HfZrTiS6 (Cm) by MACE-MPA-0+D3(BJ) (machine-learned potential) (remark: doubtful: the cell and its end members may not have kept one structure) => mixing enthalpy with respect to C2/m HfZr2S6 and C2/m HfTi2S6 8.467 meV atom⁻¹